Calculated properties

When a Hf–F defect pair (HfAl–FO) in sapphire (Al$_{2}$O$_{3}$) (charge +1, spin 1/2, about C1 symmetry, nucleus: O with 3 Al at 1.81 to 1.96 Å and 1 Hf at 2.12 Å, 2.12 Å from the atom with the most spin) is calculated with r2SCAN on HSE06 geometries, the ¹⁷O quadrupole coupling constant is 2.24 MHz and the spin-up minus spin-down electron count in the atom's Voronoi cell is 0.074 electrons.

When a 6-layer stack of WS$_{2}$ in AbA BcB AbA BcB CaC BcB stacking (stacking listed bottom to top, anions in uppercase) is calculated with r2SCAN+rVV10 (remark: not checked against measurements), the site-averaged electrostatic potential difference φ_5 − φ_4 (layers indexed bottom to top) is -55.0 mV, the net electron transfer from layer 4 to the overlying layer 5 is 1.72 ×10¹² cm⁻², the site-averaged electrostatic potential difference φ_6 − φ_5 (layers indexed bottom to top) is 45.9 mV and the net electron transfer from layer 5 to the overlying layer 6 is -1.65 ×10¹² cm⁻².

We ran r2SCAN + T-matrix and Boltzmann transport on Pd on Ga's site in wurtzite GaN (P63mc) (neutral, 3 unpaired electrons, averaged over directions) (remark: this method missed its lab check; leaves out scattering by the defect's spin or reorientation) and found that its lattice thermal conductivity (LTC) with 1 × 10^17 defects/cm^3 at room temperature is 240 W/(m K), its phononic thermal conductivity at room temperature with 1 × 10¹⁸ defects per cubic centimeter is 236 W/(m K), its κ$_{ph}$ (T = 300 K, n$_{def}$ = 1 × 10¹⁹ cm⁻³) is 206 W/(m K), its phonon thermal conductivity at room temperature and a defect density of 1 × 10²⁰ cm⁻³ is 123 W/(m K) and its phononic thermal conductivity at room temperature with 1 × 10²¹ defects per cubic centimetre is 49.1 W/(m K).

We ran ωB97X-D3(BJ) on the gas-phase protolysis Ru(C2H5)Cp(CO)2 + CH3SH → Ru(CH3S)Cp(CO)2 + C2H6 and found that its bond length r(Ru–C) (reactant 1, reacting bond) is 2.13 Å, its MBO(Ru–C) for the reacting bond in the first reactant is 0.91, its q(Ru) (Hirshfeld, reactant 1) is 0.33 e, its length of the hydrogen–sulfur bond that reacts in the second reactant is 1.34 Å and its Mayer's bond order for the reacting hydrogen-sulfur bond in the second-listed reactant is 0.98.

When DB_Si (back-bonded to 1 Ge + 1 O + 1 Si) in the near-interface region of SiO$_{2}$/Si$_{0.5}$Ge$_{0.5}$(001) with Si$_{0.5}$Ge$_{0.5}$ strained in plane to Si (0.7 Å into the Si0.5Ge0.5 from interface 2, total charge 0, reaction: Si-H → bare Si + H on a nearby anion) is calculated with HSE (remark: one path at one site in one model; this method missed its lab check), the barrier for the forward reaction is 3.21 eV, the reverse barrier is 0.66 eV and the reaction energy ΔE$_{r}$ (E$_{FS}$ − E$_{IS}$) is 2.55 eV.

When the dissociation of adsorbed CH$_{3}$CH$_{2}$OH into CH$_{3}$CH$_{2}$O* and H* on Ru(0001) bearing 1.3 1,5-cyclooctadiene per nm² (1.59 nm² cell, cod: 1,5-cyclooctadiene) is calculated with optB88-vdW//rev-vdW-DF2 (remark: the same calculation in rev-vdW-DF2 missed its lab check on clean surfaces' barriers; any barrier to entering the layer is left out), the transition-state energy relative to the gas-phase reactant is -0.11 eV.

When an O atom (neighbours Ga at 1.85 Å (which has 4 O), Zn at 1.97 Å (4 O), Zn at 2.02 Å (4 O), Zn at 2.12 Å (5 O)) in amorphous gallium zinc oxide with an atomic Ga:Zn ratio of 1:2 (quenched sample no. 6, free of defects, convolved with a 1 eV broadening function, energies calibrated on the observed peak of ZnO) is calculated with r2SCAN with half a core hole (remark: not checked against measurements; a learned potential made the glass), the O K-edge XAS peak cross-section (1st of 3 peaks) is 1.09 Mb, the σ$_{peak}$ (O K-edge, 2nd of 3 peaks) is 0.86 Mb and the σ$_{abs}$ at the 3rd of 3 O K-edge peaks is 0.94 Mb.

We ran RPBE//rev-vdW-DF2 on HCp adsorbed on the rhodium (100) surface (remark: the same calculation in rev-vdW-DF2 missed its lab check) and found that its adsorption energy, with more negative values meaning stronger binding is -1.14 eV and its E$_{f}$ (vs. CH$_{4}$(g), H$_{2}$(g)) is 5.36 eV.

We ran r²SCAN on the recoil ejection of Mg from the surface of fluorinated MgO(111), with 13.1 bridging F per nm² (kick along the outward normal to Mg, 3 Mg-O and 3 Mg-F bonds to the surface, 0.96 Å below the highest atom, 0.91 nm² cell at 0 K) and found that its mean length of its Mg-O bonds to the surface before the kick is 2.10 Å, its mean length of its Mg-F bonds to the surface before the kick is 1.96 Å, its atoms-in-molecules (AIM) charge on the kicked Mg before the impulse is 1.68 e, its mean Bader charge on the bonded F neighbors before the kick is -0.86 e and its mean Bader charge on the bonded O neighbors before the kick is -1.66 e.

We ran r2SCAN on r2SCAN+rVV10 geometries on a surface O atom (bonded to Ga, and to Ti of the adsorbate; 0.4 Å below the adsorbate-free surface's top heavy atom) beside the adsorbed product of the step O-TiCl3* + H2O → O-TiCl2(OH)* + HCl (earlier: TiCl4 binds at O-H and loses Cl as HCl) on amorphous InGaZnO4 with 6.9 OH per nm² (coverage 0.86 per nm²) (remark: one small patch, and a learned potential made the glass; the surface is metastable, as it has a lower form; the product may have lower forms) and found that its ground-state q$_{Bader}$(O) is -1.09 e and its Bader atomic charge q(O) in the core-hole final state, hole charge counted is -0.69 e.

We ran RPBE ΔSCF on r2SCAN+rVV10 geometries on a surface Ir atom (bonded to 9 Ir, and to Zr of the adsorbate; level with the adsorbate-free surface's top heavy atom; one of 2 alike) beside intact adsorbed Zr(NEtMe)4 on adsorbate-free Ir(111) (surface coverage 0.63 nm⁻²) (remark: its lab check passed, but had no case like this) and found that its Ir 4f7/2 binding energy (referenced to the Fermi level, calibrated to one measured line) is 60.28 eV and its Ir 4f7/2 core-level shift with respect to the substrate line is -0.53 eV.

When S on O's site next to Sn on Si's site in alpha-quartz SiO2 (P3221) (charge -1, spin 1/2, about C1 symmetry) is calculated with PBEsol on HSE06 geometries, the total spin-up minus spin-down population of the O atoms is 0.34 electrons, the total spin-up minus spin-down population of the S atoms is 0.28 electrons, the total spin-up minus spin-down population of the Si atoms is 0.02 electrons and the total spin-up minus spin-down population of the Sn atoms is 0.36 electrons.

We ran LAK on r2SCAN geometries on a Ga atom (bonded to 5 O; 2.92 Å from the defect) at interstitial H (charge +1; as a hydroxyl; nearest metals Ga at 2.3 Å, Ga at 2.6 Å, Ga at 2.7 Å, Ga at 2.7 Å and Ga at 2.9 Å) in amorphous-phase Ga$_{2}$O$_{3}$ (remark: such values missed their lab check; a learned potential made the glass) and found that its nuclear quadrupole coupling constant C_Q of ⁷¹Ga is 11.4 MHz.

We ran HISS + transition-state theory with a kT/h prefactor on an O vacancy near the interface of monoclinic HfO$_{2}$(001) on amorphous SiO$_{2}$ (2.2 Å into the amorphous SiO2 from interface 1, total charge 0, reaction: among the atoms of Si-Si + HCl, a step that breaks Si-Si and Cl-H and forms Hf-Cl, Hf-O, Si-Cl, Si-O and Si-H) (remark: one path at one site in one model; a more direct path may be much lower; HSE06 and r2SCAN have different tops; r2SCAN's zero-point terms may not suit the hybrids; not checked against measurements) and found that its log10(k$_{forward}$ [s⁻¹]), ZPE included, at 125 °C is 0.5, its log10(k$_{forward}$ [s⁻¹]), ZPE included, at 400 °C is 5.8, its zero-point-corrected log10 of the reverse reaction rate in s⁻¹ at 125 °C is -30.6 and its zero-point-corrected log10 of the reverse reaction rate in s⁻¹ at 400 °C is -12.6.

We ran r²SCAN on Al substituting for Ta at the (11-22) twin boundary in WC-type TaN (one solute atom per 0.84 nm²) (remark: not checked against measurements; may not be fully relaxed; the host has moments that may be an artifact) and found that its Rice-Wang embrittlement energy per solute atom, signed negative for embrittlers and positive for cohesion enhancers, solute at its lowest-energy site on either fracture surface is -1.19 eV, its ΔW$_{sep}$ per unit area with the solute on its preferred fracture surface, at the most stable site is -0.23 J/m2 and its free-surface segregation energy ΔE$_{seg}$^FS in TaN, relative to the solute on a substitutional bulk site, for the most stable site on either fracture surface (negative = segregation favored) is -2.91 eV.

We ran LAK on r2SCAN geometries on an In atom (bonded to 6 O; 2.15 Å from the defect) at an O vacancy (charge +2; the missing O was bonded to 1 In and 2 Ga; nearest metals Ga at 2.1 Å, In at 2.1 Å, Ga at 2.2 Å, Ga at 2.6 Å and Ga at 3.4 Å) in amorphous indium gallium oxide with an atomic In:Ga ratio of 1:2 (remark: such values missed their lab check, which had only other elements; a learned potential made the glass) and found that its ¹¹⁵In quadrupolar coupling constant C_Q is -116 MHz.

When the reaction Cr(hfac)3* → Cr vacancy + Cr(hfac)3(g) at a top Cr atom (originally bonded to 5 F) on five-coordinate site of CrF$_{3}$(01$\bar{1}$2) (surface unit cell of 1.27 nm²) is calculated with RPBE//r2SCAN+rVV10 (remark: not checked against measurements; a state may be metastable; crowded by its periodic images; includes a rearrangement of the surface; its electronic state is in doubt), the desorption energy (E$_{des}$) of the etch product is -2.41 eV.

When the C interstitial near the Al$_{2}$O$_{3}$/4H-SiC(0001) interface (depth 4.4 Å in 4H-SiC, interface 1, (0001) Si-face 4H-SiC against Al$_{2}$O$_{3}$, 1 C + 2 Si coordinated (charge +2), 1 C + 3 Si coordinated (charge -2)) is calculated with HSE (remark: one site in one model; this method missed its lab check), the thermodynamic transition level ε(+1/0) relative to the valence band maximum of amorphous Al$_{2}$O$_{3}$ is 3.14 eV, the trap depth below the conduction band of amorphous Al$_{2}$O$_{3}$, +1/0 transition is 2.30 eV, the 0/-1 CTL referenced to the 4H-SiC VBM is 2.25 eV, the 0/-1 transition level below the CBM of 4H-SiC is 0.89 eV, the thermodynamic transition level ε(0/-1) relative to the valence band maximum of amorphous Al$_{2}$O$_{3}$ is 3.77 eV and the trap depth below the conduction band of amorphous Al$_{2}$O$_{3}$, 0/-1 transition is 1.66 eV.

We ran r2SCAN+rVV10//rev-vdW-DF2 on the reaction Zr(N(CH3)2)4(g) + 2/3 Si3H8(g) → ZrSi2(s) + 4 CH3NCH2(g) + 14/3 H2(g) (remark: this method missed its lab check, putting depositions too far uphill) and found that its reaction energy (electronic) is 4.65 eV, its reaction free energy at 200 °C with each gas at 1 bar is -0.27 eV, its reaction free energy at 300 °C with each gas at 1 bar is -1.14 eV and its reaction free energy at 400 °C with each gas at 1 bar is -2.01 eV.

We ran r²SCAN on N on O's site next to a vacancy of La in hexagonal La2O3 (P-3m1) (charge +4, at a 4-fold site of O, C1 symmetry, local vibrational mode: the 6th highest of 6, mostly of atoms other than the defect's N) (remark: its lab check passed, but had no case like this) and found that its isotopic shift in harmonic frequency on replacing the defect's ¹⁴N with ¹⁵N is -1.7 1/cm.

When the oxidation of the Ge–Si bond in SiGe (modeled by the cluster Ge(SiH$_{3}$)$_{2}$(OH)-SiH$_{3}$) by H$_{2}$O$_{2}$ combined with HF in aqueous solution (1 mol dm⁻³ preassociated etchant, 3 further water molecules treated explicitly, oxidation in more than one elementary step) is calculated with ωB97M-V/SMD//B3LYP-D4 (remark: this method missed its lab check), the ΔG(separated reactants → reactant complex) at 25 °C is 16.9 kJ mol⁻¹, the ΔG$_{TS1}$ relative to the sum of the isolated reactants (Si–F bond making, T = 25 °C) is 61.3 kJ mol⁻¹, the free energy of INT1 (bond still intact) relative to isolated reactants at 25 °C is 42.1 kJ mol⁻¹, the Gibbs free energy of TS2 (Ge–Si bond cleavage) relative to the separated reactants at 25 °C is 61.3 kJ mol⁻¹, the Gibbs free energy of the second intermediate (bond cleaved, nothing in its place) relative to the separated reactants at 25 °C is 19.6 kJ mol⁻¹ and the Gibbs energy of the third transition state relative to the separated reactants (Ge-O forms, O-O breaks and 3 H transfers, 25 °C) is 71.4 kJ/mol.

When Ta substituting for Al at the Σ3 (111)[1$\bar{1}$0] symmetric tilt grain boundary in CsCl-type NiAl (7.04 at/nm² of solute) is calculated with r²SCAN, the min. Ta-Ni interatomic distance, d$_{min}$ is 2.63 Å, the min. Ta-Al interatomic distance, d$_{min}$ is 2.99 Å, the Bader charge of the Ta solute is 1.29 e and the expansion normal to the boundary relative to the clean boundary is 0.22 Å.

We ran HSE06 on r2SCAN+rVV10 geometries on layered hexagonal (held flat) ZnO with Mn on 25% of the cation sites (stress-free, one quasi-random Zn36Mn12O48 cell) (remark: not checked against measurements; an electronic state is unsure) and found that its valence-band-edge shift from the wurtzite phase, referenced to the anions is 0.38 eV and its CBM offset from the wurtzite phase with alignment at the anions is 0.09 eV.

We ran r2SCAN+rVV10 on the reaction Zr* + NMe3(g) → Zr(NMe3)* at a top Zr atom (originally bonded to 6 F) on β-ZrF4(100) (1.54 nm² cell) (remark: not checked against measurements) and found that its ΔE$_{rxn}$ for the ligand-uptake step is -1.79 eV.